Calculated properties

| crystal | space group | method | density [g/cc] | decomposition energy (negative if stable) [meV atom⁻¹] | E_coh [eV/atom] | density of states at the Fermi energy [per eV per atom] |
|---|---|---|---|---|---|---|
| orthorhombic NiGe | Pnma, No. 62 | r2SCAN meta-GGA | 8.20 | -38 | 4.53 | 0.29 |